Simulation summary

hexagonal GaN, complex formed by substitutional iron on the gallium site and substitutional lithium on the gallium site, charge -1, spin 3, about Cs symmetry, nucleus: Ga with 4 N at 1.92 to 1.95 Å, 5.23 Å from the atom with the most spin; DFT-HSE06 (remark: a state with opposed spins is lower; not HSE06's ground state; the isotropic part lacks core polarization); principal ⁶⁹Ga hyperfine value (smallest in size): -15.1 MHz; principal ⁶⁹Ga hyperfine value (middle in size): -16.4 MHz; principal ⁶⁹Ga hyperfine value (largest in size): -16.7 MHz